Calculated properties

am-InGaZnO4, Ga atom (bonded to 4 O; 3.06 Å from the defect) at interstitial H (charge +1; as a hydroxyl; nearest metals Ga at 2.4 Å, Zn at 2.6 Å, Ga at 2.6 Å, Ga at 3.1 Å and Zn at 3.1 Å) | LAK on r²SCAN geometries (remark: such values missed their lab check; a learned potential made the glass) | ⁷¹Ga quadrupole coupling C_Q (eQV_zz/h) 16.7 MHz